Calculated properties

CoFe (Pm-3m) | DFT (PBEsol) (remark: doubtful) | density of states within about 0.2 eV of the Fermi level: 3.310 states/eV per atom | mean Fermi velocity: 1.642 10⁵ m/s
CuHg₂Sn (Fm-3m, cubic) | rev-vdW-DF2 | volume: 22.5 Å³ per atom